Simulation summary

Si, Cᵢ–N_Si pair, defect charge -1, C1 point symmetry
functional: HSE06 at r2SCAN's lattice
average N–Si bond length (3 bonds of the defect N, 64-site supercell, single k-point): 1.769 Å
average C–Si bond length (4 bonds of the defect C, 64-site supercell, single k-point): 1.979 Å